DFT results

the reaction Mo(CH3)Cl3* + H* → MoCl3* + CH4* on Mo(111) by optB88-vdW//rev-vdW-DF2 (remark: the same calculation in rev-vdW-DF2 missed its lab check; only an estimate, as no saddle converged; further bonds break past the saddle) -> E_act vs. separately adsorbed reactants 0.71 eV
non-crystalline In-Zn oxide of metal composition In:Zn = 1:1, O atom (bonded to 1 In and 3 Zn; 3.55 Å from the defect) at interstitial H (charge -1; as H on metal; nearest metals In at 1.8 Å, In at 1.9 Å, Zn at 2.9 Å, Zn at 3.0 Å and Zn at 3.2 Å) by r2SCAN (remark: such values missed their lab check; a learned potential made the glass; usually not the lowest form at this charge) -> ¹⁷O quadrupole coupling constant (C_Q) 2.91 MHz, ηQ 0.70
reaction Ni(tmeda)Cl2* → Ni(tmeda)Cl* + Cl* on Al-terminated NiAl(100), tmeda: tetramethylethylenediamine by RPBE//rev-vdW-DF2 (remark: this method puts whole depositions too far uphill; may be bound too weakly, as this method favours another spin) -> ΔE of reaction with adsorbates at infinite separation -0.42 eV
N substituting for O, with F added, near the a-HfO2/a-In2O3 interface, 0.6 Å into the amorphous In2O3 from interface 1 by HSE06 (remark: one site in one model; includes a wider rearrangement of the stack; its depth differs with its charge; not checked against measurements) -> F binding energy at fixed charge state q = +1 (free-atom reference, positive = bound) 3.76 eV, F binding energy at fixed charge state q = 0 (free-atom reference, positive = bound) 3.71 eV